First-principles data

Q: What does rev-vdW-DF2 give for CH3CCH* on the Si-terminated hexagonal MoSi2(10-11) surface?
A: The d(C_ads–Si_surf), shortest is 1.87 Å, the d(C_ads–Mo_surf), shortest is 2.35 Å, the r(C–H) within the adsorbate is 1.10 Å and the longest C-C bond length in the adsorbate is 1.51 Å.